compound; space group; functional; bulk modulus [GPa]
WRh3Al2; P4/mmm; r²SCAN; 249